Simulation summary

Q: What does DFT (r2SCAN) give for Zr₂Rh₅Ir in Pbam?
A: The density of states at the Fermi level is 0.78 per eV per atom.

Task: estimate the DFT (r2SCAN) result for Zn₇Ga₁₂Al in R-3.
Answer: ε1 at 633 nm -41 and optical dielectric constant (imaginary part, 633 nm) 31

Q: What does DFT (r2SCAN) give for Sr₂NdTaO₆ in P2₁/c?
A: The electron effective mass along [010] is 0.71 m₀, the electron effective mass me* at 11° to [10−1] is 0.88 m₀ and the electron effective mass me* at 24° to [101] is 0.92 m₀.

Q: What does DFT (r2SCAN) give for MgMnHfS4 in Imma?
A: The effective mass of electrons is 0.58 m₀.

Task: estimate the DFT (r2SCAN) result for HoCu₄Al₈ in I4/mmm.
Answer: ε2^inter(3 eV) 22 and ε2^inter(5 eV) 6.4

Task: estimate the DFT (r2SCAN) result for Rb₂ZnGe in Cmcm.
Answer: enthalpy of formation -0.18 eV per atom

Q: What does DFT (r2SCAN) give for K₅AmMo₄O₁₆ in P2/m?
A: The magnitude of the Am spin magnetic moment with spin-orbit coupling is 5.23 μ_B and the net μ_spin (SOC) is 5.84 μB per formula unit.

Q: What does r2SCAN shifted to the HSE06 gap give for Rb2AlF5 in P4/mmm?
A: The direct absorption onset at α = 1 μm⁻¹ is 8.78 eV, the calculated absorption onset energy minus bandgap is 0.46 eV, the direct absorption onset at α = 10 μm⁻¹ is 11.37 eV, the direct absorption coefficient at 589 nm is 0.00 per μm and the ideal solar cell efficiency for a 0.5 μm thick absorber with direct absorption only is 0.0 %.

Task: estimate the r2SCAN shifted to the HSE06 gap result for Cu₂PdCl₄ in I4/m.
Answer: no(589 nm) 3.94 and c-axis refractive index at 589 nm 3.29

Task: estimate the DFT (r2SCAN) result for PrPt₅ in P6/mmm (remark: metallic, and in good metals electrons carry most of the heat).
Answer: ratio of bulk modulus to shear modulus 2.53, speed of sound (longitudinal) 4.27 km/s, speed of sound (transverse waves) 2.17 km/s, average sound velocity 2.43 km/s, Debye temperature 274 K and minimum lattice thermal conductivity κ_min 0.68 W/m-K

Task: estimate the DFT (r2SCAN) result for SrAu₂Ga₂ in P4/nmm.
Answer: mean atomic volume 21.4 Å³ per atom

Q: What does DFT (r2SCAN) give for ScIr₄Zn₈ in I4/mmm?
A: The enthalpy of formation is -0.35 eV per atom.